1. TaMnFeSn (space group F-43m): GGA-PBEsol G_H 124.1 GPa, VRH-averaged elastic modulus E 315.6 GPa, elastic stiffness constant C11 395.6 GPa, elastic stiffness constant C12 147.0 GPa, elastic stiffness constant C44 124.0 GPa
2. TiPt2Al (space group P4/mmm), (110) surface, 6.0 Å film: HSE06 (remark: doubtful) N(E) within ~0.2 eV of E_F 0.473 states/eV per atom
3. Ta8Rh, (110) film, about 14 Å thick: HSE06 computed electronic band gap 0.00 eV
4. CaTiO3 (space group R-3), (10-11) surface, 4.4 Å film: r²SCAN computed smallest valence-to-conduction band gap at the same k-point 4.060 eV; vs experiment: bulk CaTiO3 (orthorhombic perovskite, Pnma): smallest direct gap = 3.5 eV (Gamma-Gamma, approximate)
5. Ca3Sb2P (space group P6_3): PET-OMat-S (machine-learned potential) S-wave velocity of the polycrystalline material 2.297 km s⁻¹, Debye temperature from elastic wave velocities 245.4 K
6. ZnRhF6(10-10) slab (space group R-3), t_film = 4.3 Å: HSE06 (remark: doubtful: this k-mesh is coarse for a metal) VBM depth below vacuum 9.40 eV
7. Sr3PSb (space group Pmmn): GGA-PBEsol S-wave velocity of the polycrystalline material 2.324 km s⁻¹, Debye temperature from elastic wave velocities 238.8 K
8. In4PAs2Sb (space group P-4m2), neutral P vacancy, 32-atom cell, from the pure elements: r²SCAN formation energy 2.78 eV